- ReTaV in Imma: r2SCAN theoretical density 14.86 g/cm^3, formation energy with respect to competing phases 88 meV atom⁻¹, E_coh 7.05 eV/atom, total DOS at the Fermi energy 0.76 per eV per atom